Computed values

Task: estimate the r²SCAN+rVV10 result for Si30.6Ca10.5Al2.6O18N38.3 glass (remark: a learned potential made the glass).
Answer: mass density ρm 2.88 g cm⁻³

Q: What does DFT-r2SCAN give for non-crystalline CoSiB (atomic ratio Co:Si:B = 65:10:25) (remark: a learned potential made the glass)?
A: The mass density ρm is 7.70 g cm⁻³.